At the r²SCAN level, Li₄P₂O₇ (tetralithium pyrophosphate) in P1̄ shows a net magnetic moment of 0.00 μB per atom.

According to r²SCAN, Nb₂MoAl in P4₂/mmc has a net magnetic moment of 0.00 μB per atom.